DFT results

formula  system  functional  remark  minimum E_seg with respect to an equivalent bulk CoSi2 site (negative if bound) [eV]
Cl substituting for Si at the Σ9 (221)[1-10] symmetric tilt grain boundary in fluorite CoSi2  solute concentration per unit boundary area: 0.79 nm⁻²  RPBE  not checked against measurements  -0.90